{"compound": "RbNaPH", "space_group": "No. 156", "method": "HSE06", "formation energy per atom [eV per atom]": -0.36}
{"compound": "BaHf2As2", "space_group": "I4/mmm", "method": "r2SCAN+SOC", "V/N [Å³ per atom]": 26.0}
{"compound": "ordered Ga0.75Al0.25P", "space_group": "No. 160", "system": "under uniaxial strain of -0.8% in the [0001] direction", "method": "PBEsol", "E_strained − E_unstrained [meV atom⁻¹]": 0.715, "uniaxial tensile stress (negative in compression) [GPa]": -1.260}
{"compound": "diiron carbide (Fe2C)", "space_group": "No. 140", "method": "r²SCAN", "near-Fermi-level density of states (DOS, window half-width ≈ 0.2 eV) [states/eV per atom]": 0.720, "spin polarization around the Fermi energy [%]": -10.04, "largest atomic spin magnetic moment [Bohr magnetons]": 2.371}
{"compound": "Lu2BiPO8", "space_group": "No. 5", "method": "SevenNet-0 (machine-learned potential)", "V/N [Å³ per atom]": 12.1}
{"compound": "CeMg2Si2-type BaPd2As2", "method": "r²SCAN", "electrical resistivity at 300 K [μΩ cm]": 26.6}
{"compound": "PdNi2AgSn2", "space_group": "Cmmm", "method": "BEEF-vdW", "near-Fermi-level density of states (DOS, window half-width ≈ 0.4 eV) [states/eV per atom]": 0.526}
{"compound": "VCu2Al", "space_group": "No. 225", "method": "PET-OMat-S (machine-learned potential)", "G_H [GPa]": 51.85, "E_VRH [GPa]": 139.3, "elastic tensor component C11 [GPa]": 170.1, "elastic tensor component C12 [GPa]": 136.7, "elastic tensor component C44 [GPa]": 105.6, "ν (Hill average)": 0.343}
{"compound": "CoFeB2", "space_group": "No. 38", "method": "PBEsol", "ν (Hill average)": 0.302, "isotropic aggregate V_P [km/s]": 8.254, "polycrystalline transverse sound velocity [km/s]": 4.395, "Debye temperature from elastic constants [K]": 742.7}
{"compound": "AlB4N5", "space_group": "No. 160", "system": "ε_biax = +1% in the (0001) plane", "method": "r²SCAN", "strain perpendicular to the (0001) plane [%]": -0.200}
{"compound": "K3RbAu2P2", "space_group": "Pm", "method": "PBEsol", "bulk modulus K [GPa]": 24}
{"compound": "LaNiGe", "space_group": "No. 187", "method": "r²SCAN", "formation energy per atom [eV per atom]": -0.75}
{"compound": "Ga4Al2P5Sb", "space_group": "No. 156", "method": "GFN1-xTB (tight binding)", "remark": "without LO-TO splitting", "highest Γ-point phonon frequency [cm^-1]": 447}
{"compound": "HgInSe", "space_group": "No. 187", "method": "TPSS", "theoretical E_gap [eV]": 0.26}
{"compound": "Zr2Ir", "space_group": "No. 140", "system": "sheared by +4.5% between the [100] and [001] axes", "method": "HSE06", "theoretical E_gap [eV]": 0.00, "experiment": "unstrained Zr2Ir (I4/mcm): band gap 0 eV (a metal, no gap)"}
{"compound": "EuMgZnAl", "space_group": "F-43m", "system": "at 1.5 GPa", "method": "r²SCAN", "lowest Γ-point phonon frequency excluding acoustic modes (imaginary reported as negative) [cm^-1]": 119.8}